| Formula | Symmetry | System | Functional | Result | experiment |
|---|---|---|---|---|---|
| trigonal ordered Ga0.5Al0.5P | #156 | +1% uniaxial strain along [11-20] | GFN1-xTB (tight binding) | average volume per atom 22.0 A^3/atom | - |
| zirconium carbosulfide MAX phase | - | +3% biaxial strain in the (10-10) plane | DFT-LDA | DOS near EF (about ±0.2 eV) 0.209 states/eV per atom | - |
| CoNi2Pd | R-3m | - | GGA-PBEsol | C12 152.5 GPa; C13 129.5 GPa; C33 392.9 GPa; C44 80.93 GPa; max. atomic spin moment ms 1.810 Bohr magnetons; Hill-averaged Poisson ratio 0.307 | - |
| rhombohedral In1 O2 Rb1 | #160 | - | HSE | calculated Eg^dir 3.778 eV | - |
| AlN | F-43m | +1.12% shear strain between [110] and [001] | PBEsol on HSE06 bands with spin–orbit coupling | mean mobility of electrons over crystal directions at 300 K 629.8 cm² V⁻¹ s⁻¹; directionally averaged hole mobility at 300 K 35.37 cm² V⁻¹ s⁻¹ | unstrained AlN (P63mc): electron mobility = 426 cm²/(V s); unstrained AlN (wurtzite, P63mc): hole mobility = 14 cm²/(V s) (300 K, intrinsic) |
| trigonal Hg2 Mg4 Se1 Te5 | #156 | +1.6% uniaxial strain along [11-20] | GGA-PBEsol | frequency of the lowest Γ-point optical mode (negative values denote imaginary frequencies) 15.06 cm^-1 | - |
| TiV2C2 | Immm | - | SevenNet-l3i5 (machine-learned potential) | formation energy from the elements -0.70 eV atom⁻¹ | - |
| LaNiAl3 | I4mm | - | r²SCAN | formation energy from the elements -0.57 eV atom⁻¹ | - |
| monoclinic Ir5 Ta1 | #12 | on the lattice of TaPt5 | r²SCAN | average nearest-neighbor distance ⟨dNN⟩ 2.757 Å; average distance from the Ir site to its 12 nearest neighbors 2.801 Å | - |
| rhombohedral Cu1 Ir1 La1 Zn1 | #160 | - | GGA-PBEsol | formation energy from the elements -0.35 eV atom⁻¹ | - |
| CaMgPt2Al | I-4m2 | - | r2SCAN+SOC | formation energy from the elements -0.94 eV atom⁻¹ | - |
| tetragonal Ba4 C2 Cu1 Na1 O10 | #121 | at 12 GPa | r²SCAN | frequency of the lowest Γ-point optical mode (negative values denote imaginary frequencies) 27.02 cm^-1; mean high-frequency relative permittivity 3.675; directionally averaged long-wavelength refractive index 1.917; extraordinary minus ordinary refractive index -0.054 | - |